First-principles data

Formula, Case, Method, Remark, Initial-state O 1s core-level binding energy shift relative to the O average in the defect-free film [eV], Defect-induced initial-state shift in the O 1s binding energy of the same atom [eV]
amorphous phase of InGaZnO4 (270 K/ps quench), "O atom (bonded to 1 In, 1 Ga and 1 Zn; 2.70 Å from the defect) at interstitial H (charge -1; as a hydroxyl; nearest metals Ga at 2.4 Å, In at 2.5 Å, Zn at 2.5 Å, In at 2.8 Å and In at 2.8 Å)", r2SCAN meta-GGA, "not checked against measurements; a learned potential made the glass; metals trap two of the electrons, and in HSE06 such forms are almost never as stable as charge +1; includes a lasting rearrangement of the glass; without the cell's charged background, about 0.2 eV higher per unit of positive charge; with the core hole its sign may differ", -0.15, -0.12